DFT results

| formula | space group | theory | remark | magnetic moment [μ_B/atom] |
|---|---|---|---|---|
| tetragonal InTaO | P4/nmm, No. 129 | r2SCAN | the magnetic order is undecided | 0.00 |
| trigonal ThZr₂S₆ | P31m, No. 157 | r2SCAN+rVV10 | - | 0.00 |
| half-Heusler LiMgSb | F-43m | r2SCAN+rVV10 | - | 0.00 |
| orthorhombic La₂GaP | Cmcm, No. 63 | r2SCANh | - | 0.00 |
| hexagonal Mn₆Si₂B | P-62m, No. 189 | r2SCAN | - | 1.96 |
| monoclinic CaSc₂Ni | P2₁/m, No. 11 | r2SCAN | the magnetic order is undecided | 0.02 |
| Sc6MnNi | Amm2 | r2SCAN | the magnetic order is undecided | 0.00 |
| triclinic Sc₈Zr₃S₁₃ | P-1, No. 2 | r2SCAN+rVV10 | - | 0.00 |
| BiRuF7 | Pnma | r2SCAN+rVV10 | the magnetic order is undecided | 0.00 |
| monoclinic LiTi(HF₂)F₄ | C2/c, No. 15 | HSEsol | - | 0.00 |
| tetragonal Ti₅Co₂ZnC₅ | P4/mmm, No. 123 | r2SCAN | - | 0.00 |
| orthorhombic SrCaSc₂O₅ | P2₁2₁2₁, No. 19 | r2SCAN | - | 0.00 |